First-principles data

formula	space group	case	functional	strain energy per atom [meV/atom]	mean in-plane stress (negative in compression) [GPa]
Pb6 S1 Se1 Te4	Cm	-3% (100) biaxial strain, out-of-plane dimension fixed	GFN1-xTB (tight binding)	40.37	-8.696
Ga4Al2AsSb5	C2	+1% biaxial strain in the (001) plane, other dimensions held	MACE-MPA-0 (machine-learned potential)	2.090	1.140